DFT results

ScTiTaB₆ (space group No. 187) by DFT-PBE -> volume 9.2 Å³ per atom
Fr₂ZrAs₂ (space group No. 224) by r2SCAN+rVV10 -> formation energy -0.81 eV per atom
ThPt₂Sn₂ (space group No. 11) by DFT-r2SCAN -> formation energy -0.87 eV per atom
TlI3 (space group Pnma) by r2SCAN+rVV10 -> net magnetic moment 0.00 μB per atom